SOGGA11 run on Sn3Pb3SeTe5 (space group P2/m, #10), neutral Pb vacancy (V_Pb) (next to 2 Se and 4 Te), 24-atom supercell, referenced to the pure elements finished: ΔE_f = 1.5 eV
DFT (r2SCAN) run on YSc2H3I6 (space group Cm) (remark: doubtful) finished: effective mass of electrons = 1.38 m_0
DFT (r2SCAN) run on keatite (silicon(IV) oxide), Pd on the Si site (Pd_Si) (site 1 of 2), substituted fraction x = 1/12 finished: total magnetization of the cell = 2 μ_B, largest single-site spin moment (m_max) = 0.756 μ_B
LDA+U+SOC run on Li2NiO2 (space group P-3m1), (0001) surface, 9.9 Å film finished: CBM depth below vacuum = 1.2 eV
DFT-PBEsol run on TaNbMoP3 (space group Amm2), (010) surface, 8.1 Å film (remark: doubtful: the cells may differ in a second way, such as a distortion that only some of them made, so their differences needn't come from the stated change) finished: density of states within about 0.2 eV of the Fermi energy = 0.675 states/eV per atom
DFT (LDA) run on Ti2CN (space group P-1, #2), neutral C vacancy (V_C) (site 1 of 2), 24-atom supercell, referenced to the pure elements (remark: doubtful: it includes the strain energy of another functional's geometry) finished: ΔE_f = 1.1 eV
DFT (LDA) run on ScY3La2Te6 (space group P-1, #2), neutral interstitial La (La_i), 36 atoms/cell finished: density of states within about 0.4 eV of the Fermi energy = 0.678 states/eV per atom
r²SCAN+rVV10 run on Ni2ScGe2 (space group I4/mmm, #139), (100) surface, 5.8 Å thick film finished: density of states within about 0.2 eV of the Fermi energy = 0.661 states/eV per atom
v2-sregTM run on vanadium(IV) selenide (space group Cmce, #64) finished: net magnetic moment μ = 0.3 μB per atom
r²SCAN+rVV10 run on Sc3C (space group R-3m, #166), (11-20) surface, 9.8 Å thick film finished: work function φ = 3.1 eV
hybrid DFT (HSE06) run on NbHfLaN3 (space group P21/m, #11) finished: density of states within about 0.4 eV of the Fermi energy = 0.247 states/eV per atom
hybrid DFT (HSE06) run on Bi2STeI2, sheet (remark: doubtful) finished: CBM depth below vacuum = 4.6 eV